{"formula": "In5P4Sb", "sg": "I-4m2", "case": "+1.5% uniaxial strain along [001]", "xc": "DFT-r2SCAN", "elastic strain energy [meV atom⁻¹]": 1.083, "σ_uniaxial (tensile > 0) [GPa]": 0.860}